First-principles data

formula, space group, system, method, remark, result, measured
trigonal Pd2Ni6Co3H5, No. 164, -, r2SCAN meta-GGA, the magnetic order is undecided, total magnetic moment per atom 0.47 μB/atom, -
(0001)-oriented rhombohedral TeO3 surface, No. 167, -, r2SCAN meta-GGA, -, surface formation energy 1.58 J/m2, -
CrAgIn8, P4/nmm, -, r2SCAN meta-GGA, -, volume per atom 23.7 A^3/atom, -
trigonal Sn2AuNb, No. 152, -, r2SCAN meta-GGA, -, volume per atom 21.1 A^3/atom, -
monoclinic GaYSrTe4, No. 13, -, r2SCAN meta-GGA, -, calculated min. direct gap 1.13 eV, -
Ta3AgSi, P4/mbm, -, r2SCAN meta-GGA, -, volume per atom 17.4 A^3/atom, -
monoclinic Ru3S5F2, No. 4, -, r²SCAN+rVV10, -, volume per atom 14.6 A^3/atom, -
cubic W2Sc, No. 227, -, r2SCAN meta-GGA, -, volume per atom 18.4 A^3/atom, -
MoBO3, R-3c, "double counting: following, bands: r2scan, kelvin: 600", r²SCAN+DMFT at 600 K, -, "minimum of the magnetic-ion character at the VBM and at the CBM (DMFT, 0 if gapless or if the gap is set by a wide band) 86 %", -
orthorhombic Pt9Si, No. 51, -, r2SCAN meta-GGA, -, theoretical density 19.17 g/cm³; E_compound − E_competing phases 105 meV per atom; E_coh 5.72 eV per atom; DOS at E_F 0.93 per eV per atom, -
rhombohedral LaIBr, No. 160, -, r²SCAN+D4, -, theoretical density 5.05 g/cm³; E_compound − E_competing phases 11 meV per atom, -
tetragonal Fe2CuCa2BaO7, No. 123, -, r²SCAN+U, -, enthalpy of formation -2.31 eV per atom, -
rock-salt LiBr, -, -, r2SCAN meta-GGA, -, G 19 GPa; E-modulus 46 GPa, "shear modulus 15.02 GPa (NaCl structure, polycrystal, 298 K, Voigt-Reuss-Hill average of single-crystal constants, from single-crystal elastic constants), Young's modulus 37.67 GPa (NaCl structure, polycrystal, 298 K, Voigt-Reuss-Hill average of single-crystal constants, from single-crystal elastic constants)"
InGeO, C2/m, -, r2SCAN meta-GGA, -, theoretical density 5.66 g/cm³; E_coh 4.06 eV per atom, -
Nb6Si, R-3m, -, r2SCAN meta-GGA, -, enthalpy of formation -0.14 eV per atom, -
monoclinic Zr2Y2O2N2I3F, No. 11, -, HSE06 hybrid DFT, -, calculated min. direct gap 2.48 eV; calculated SOC-corrected band gap 2.25 eV, -